DFT results

| formula | space group | theory | result |
|---|---|---|---|
| Sr6N3Br2F | P-3m1 | DFT-r2SCAN | cell volume per atom 22.6 Å3/atom |
| Yb(IO3)3·2H2O | P-1 | r2SCAN+rVV10 | hull distance 0.0 meV atom⁻¹; atomization energy per atom 3.53 eV atom⁻¹; theoretical density 5.30 g/cm3; formation energy with SOC -1.041 eV atom⁻¹ |